r2SCAN predicts that BaTiGeSi2O9 (#40) has an atomic volume of 14 Å^3/atom. an optimally tuned hybrid (PBE-based) gives Zn3P2S8 (#5) a tuned short-range Fock exchange fraction α of 32.1 % and a ⟨r²⟩ − ⟨r⟩² of the Wannier function used for tuning of 1.90 Å².